When La₃SbBiAs (C2/c) is calculated with PBEsol, the V/N is 32.4 Å³ per atom.
When YPd (Cmcm) (under uniaxial strain of -2.4% in the [010] direction) is calculated with r2SCAN, the V/N is 22.2 Å³ per atom.
We ran r2SCAN on TiAl (Pnma) and found that its V/N is 16.0 Å³ per atom.
We ran MS1 on PdCu₄Sn (F4̄3m) and found that its V/N is 13.4 Å³ per atom.